Formula	Symmetry	System	Functional	Remark	Result
MgFe<sub>11</sub>O<sub>18</sub>	P1, no. 1	-	HSE06	-	calculated band gap 0.94 eV
h-MgO	P63/mmc	-	r2SCAN	-	field gradient Vzz (Mg) -0.047 ×10²¹ V/m²; field gradient's asymmetry (Mg) 0.00; quadrupole coupling size (Mg) 0.226 MHz; highest NQR line (Mg) 0.068 MHz; field gradient Vzz (O) -0.72 ×10²¹ V/m²; field gradient's asymmetry (O) 0.00
PuNi<sub>4</sub>	C2/m, no. 12	-	r2SCAN	metallic, and in good metals electrons carry most of the heat	bulk over shear modulus 2.34; longitudinal sound speed 4.52 km/s; transverse sound speed 2.36 km/s; mean sound speed 2.64 km/s; Debye temperature 329 K; minimum lattice thermal conductivity 0.90 W/(m K)
La<sub>2</sub>Mg<sub>6</sub>Ge<sub>3</sub>	P-62m, no. 189	-	r2SCAN	-	sunlight absorbed by an opaque piece 44 %; daylight through a 10 nm film 19 %; width of hyperbolic range 0.00 eV; mean interband ε2 from 800 to 2500 nm 23
Ti<sub>5</sub>Ir<sub>4</sub>Ga	P4/mmm, no. 123	-	r2SCAN	-	resistivity times mean free path along worst axis 19.8 ×10⁻¹⁶ Ω m²; spin polarisation of current 3 %
Ti<sub>6</sub>CoNi<sub>2</sub>	Amm2, no. 38	-	r2SCAN	-	interband ε2 (0.5 eV) 49; interband ε2 (0.75 eV) 45; interband ε2 (1 eV) 43; interband ε2 (1.25 eV) 36; interband ε2 (1.5 eV) 28; interband ε2 (2 eV) 23
Mg<sub>30</sub>MnSnO<sub>32</sub>	P4/mmm, no. 123	-	r2SCAN+U shifted to the HSE06 gap	-	refractive index at long wavelengths 1.81; electronic permittivity 3.26; refractive index at 589 nm 1.86; birefringence at long wavelengths 0.025; birefringence at 589 nm 0.036; Abbe number 16
CsYBe<sub>2</sub>F<sub>8</sub>	R32, no. 155	-	HSE06	-	calculated least direct gap 8.93 eV; calculated band gap with spin-orbit coupling 8.83 eV
RbP3O8	P-3	-	r2SCAN	-	nearest neighbours (P–O) 1.48 Å; nearest neighbours (Rb–O) 2.94 Å
CuSe3O9	Cc	-	r2SCAN	-	site moments (Cu) 0.70 μB
Y<sub>5</sub>Co<sub>2</sub>Si	I4/mcm, no. 140	-	r2SCAN	-	mean Bader charge (Y) 1.31 e; mean Bader charge (Co) -2.00 e; mean Bader charge (Si) -2.54 e
La3MnInS7	P63, #173	-	r2SCAN	-	net moment 0.00 μB/atom
RbMgCd<sub>3</sub>Sb<sub>3</sub>	Pmm2, no. 25	Sb-121 Moessbauer spectrometry	r2SCAN+rVV10	-	mean isomer shift against InSb 0.12 mm/s
LaY<sub>3</sub>Ga<sub>2</sub>	Pmc2<sub>1</sub>, no. 26	-	r2SCAN	-	mean Bader charge (La) 1.06 e; mean Bader charge (Y) 1.25 e; mean Bader charge (Ga) -2.41 e
PtGeS	P213	-	r2SCAN	-	nearest neighbours (Ge–S) 2.33 Å; nearest neighbours (Pt–Ge) 2.46 Å
NbCuGaAl	Pmmm	-	r2SCAN	-	calculated band gap 0.00 eV
C30H32Cl2Cu2N6O2S2	C2/m	-	r2SCAN+rVV10	-	quadrupole coupling size (O) 9.97 MHz; highest NQR line (O) 2.93 MHz; field gradient Vzz (S) -19.4 ×10²¹ V/m²; field gradient's asymmetry (S) 0.20; quadrupole coupling size (S) 32.6 MHz; highest NQR line (S) 16.4 MHz
Zr<sub>4</sub>AgZn	P4/mmm, no. 123	-	r2SCAN	-	energy of formation -0.15 eV/atom
ZrAu2Zn	Pmmn	-	r2SCAN	-	states at the Fermi level 0.38 per eV per atom
PrFe<sub>2</sub>Si<sub>2</sub>	I4/mmm, no. 139	-	r2SCAN	-	mean interband ε2 from 800 to 2500 nm 26
Co7Ru	Fm-3m	-	r2SCAN	-	absorption of a small sphere in water (400 to 700 nm) 12 μm²/μm³; absorption of a small sphere in water (700 to 1350 nm) 3.7 μm²/μm³
C<sub>6</sub>H<sub>10</sub>NO<sub>5</sub>P	P-1, no. 2	-	HSE06	-	calculated least direct gap 4.95 eV; calculated band gap with spin-orbit coupling 4.85 eV
SrY<sub>3</sub>In<sub>4</sub>	P4/mmm, no. 123	-	r2SCAN	-	elastic constant (C11) 103 GPa; elastic constant (C12) 9.8 GPa; elastic constant (C13) 46.4 GPa; elastic constant (C33) 66.0 GPa; elastic constant (C44) 44.7 GPa; elastic constant (C66) 10.0 GPa
LiPuBr<sub>3</sub>	P2<sub>1</sub>/m, no. 11	-	r2SCAN+U	-	volume 32.5 Å³/atom